Simulation summary

| Formula | Space group | Theory | Result |
|---|---|---|---|
| orthorhombic Ag11Ba3 | Immm, orthorhombic | DFT (r2SCAN) | heat of formation -0.2 eV/atom |
| rhombohedral Cd5Se4S(11-20) surface | R3m, rhombohedral | DFT (r2SCAN) | valence band maximum below the vacuum level 6.0 eV |